DFT results

Q: What does r2SCAN+rVV10 give for CmWO3N [#9] (species: N2, start: crystal)?
A: The first-stage gravimetric N2 release capacity is 0.9 %.